According to LDA, the (10-1) surface of Y3FeNi [C2/m] (no spin) has a surface energy σ of 1.04 J/m2.